Calculated properties

When the (1 0 0) face of tetragonal PdF2 (t_film = 7.2 Å) is calculated with vdW-DF-cx (remark: doubtful: it includes the strain energy of another functional's geometry), the surface energy is 0.67 J/m².
When the (1 1 0) face of Nb2Ti3N5 (I4/mmm, no. 139) (t_film = 4.3 Å) is calculated with PBE (remark: doubtful: it includes the strain energy of another functional's geometry), the surface energy is 1.19 J/m².
When the (001) surface of PtCo2Si6 (Immm) (5.8 Å film) is calculated with vdW-DF-cx (remark: doubtful: it includes the strain energy of another functional's geometry), the surface energy is 2.08 J/m².
When the (1 1 0) face of NbTaHf2C4 (P4/mmm, no. 123) (t_film = 11.4 Å) is calculated with LDA (remark: doubtful: it includes the strain energy of another functional's geometry), the surface energy is 1.94 J/m².